Calculated properties

O at the Σ13 (31-40)[0001] symmetric tilt grain boundary in hcp Ru, one solute atom per 0.83 nm² by r²SCAN (remark: not checked against measurements; the host has moments that may be an artifact) → free-surface segregation energy from an interstitial site in bulk Ru (negative if bound) (solute left where the cleavage finds it) -4.04 eV
low quartz (SiO$_{2}$), (F$_\text{O}$–Al$_\text{Si}$) defect complex, charge 0, atom: O with 1 Si at 1.59 Å and 1 Al at 1.70 Å, 1.7 Å from the defect by r²SCAN → Bader charge of O (ground state) -1.61 e, change in the Bader charge of O (from the perfect crystal) 0.01 e
amorphous InGaZnO4, O atom (neighbours Ga at 1.86 Å (which has 4 O), Ga at 1.88 Å (4 O), In at 2.20 Å (5 O); 2.41 Å from the defect) at an O vacancy (charge +2; the missing O was bonded to 2 Ga and 1 Zn; nearest metals Ga at 1.6 Å, Zn at 1.9 Å, Zn at 2.5 Å, Ga at 2.8 Å and Zn at 3.1 Å), 1 eV broadening, energy scale calibrated to ZnO's measured peak by LAK with a full core hole on r2SCAN geometries (remark: such values missed their lab check; a learned potential made the glass; includes a lasting rearrangement of the glass) → onset of the O K-edge absorption (where the cross-section reaches 0.25 Mb) 532.05 eV, centroid of the O K-edge absorption (over 528 to 548 eV) 538.47 eV, peak energy of the O K-edge absorption (1st of 4 peaks) 534.1 eV, peak energy of the O K-edge absorption (2nd of 4 peaks) 536.7 eV, peak energy of the O K-edge absorption (3rd of 4 peaks) 542.5 eV, peak energy of the O K-edge absorption (4th of 4 peaks) 547.0 eV
diamond cubic Si (Fd-3m), Zn on Si's site next to interstitial Cu, charge 0, spin 1/2, about Cs symmetry, nucleus: Si with 4 Si at 2.36 to 2.37 Å, 3.82 Å from the atom with the most spin, mean of 2 alike by r2SCAN on HSE06 geometries (remark: the isotropic part lacks core polarization) → isotropic ²⁹Si hyperfine coupling a -14.5 MHz, axial ²⁹Si hyperfine coupling b (A∥ = a + 2b) -3.91 MHz
monoclinic HfO$_{2}$, Hg$_\text{Hf}$, most stable configuration of each charge state by HSE06 (remark: the supercell may bias an open shell's anisotropy; a charge isn't stable at this strain; not checked against measurements) → transition level above the valence band top at a hydrostatic volume change of +1.5% (-1/-2) 1.382 eV, transition level above the valence band top at +2% biaxial strain in the (001) plane (-1/-2) 1.330 eV
clean Mo(110), reaction [C4H9S]* + AlEt3 → Et* + [C4H9S]AlEt2 (AlEt3 = triethylaluminium) at a full inhibitor layer of butanethiol (bound by BuSH → C4H9S* + ½ H2; 5.9 per nm²), 1.54 nm² surface unit cell by optB88-vdW//r2SCAN+rVV10 (remark: not checked against measurements; from a constrained structure, not a true saddle) → transition-state energy (relative to the separated reactants) 3.38 eV, activation barrier (from the adsorbed state) 4.10 eV
H_O in a-InGaO (In:Ga = 3:1), q = +1, H–In = 1.89 and 1.97 Å, nearest O at 2.87 Å from H by r²SCAN (remark: a learned potential made the glass; this method's wavenumbers just missed their lab check) → highest harmonic wavenumber of H 1439 cm-1, Bader charge of H -0.46 e
MeOH adsorbed on β-Si3N4(0001) with 6.0 NH2 and 6.0 NH per nm², undissociated, 0.67 molecules/nm² by r2SCAN+rVV10 (remark: not checked against measurements) → adsorption energy (negative if bound) -0.53 eV